WPtNi6 (P4/mmm) by RPA@r²SCAN => formation energy per atom -0.04 eV/atom
silver aluminum selenide (Amm2) by r²SCAN => formation energy per atom -0.59 eV/atom
TiTa3C3Si (R3m) by GGA-PBEsol => formation energy per atom -0.66 eV/atom
TaNbIr6 (P-6m2) by r²SCAN => formation energy per atom -0.71 eV/atom
intermetallic CdPd5Zn2 (P4/mmm) by GGA-PBEsol => formation energy per atom -0.40 eV/atom
Na2Mg2AsP (P-4m2) by GGA-PBEsol => formation energy per atom -0.52 eV/atom
ordered Cs0.75Na0.25S (Immm) by r²SCAN => formation energy per atom -1.07 eV/atom
intermetallic Mg4Ta2Pd3Pt3 (P4/mmm) by GGA-PBEsol => formation energy per atom -0.67 eV/atom